DFT results

crystal & symmetry & case & functional & D(E) averaged from about 0.2 eV below to about 0.2 eV above EF [states/eV per atom] \\
\hline
PtGe2 & Pnnm, orthorhombic & (0 1 0) face, 9.3 Å thick & GGA-PBEsol & 0.597 \\
GeNiSi & F-43m & (110) surface, 5.9 Å film & GGA-PBEsol & 0.544 \\